Formula  Space group  Method  Largest absolute integrated magnetization in any Pt atomic sphere [Bohr magnetons]
Ba2PtInO6  Fm-3m  HSE06  0.42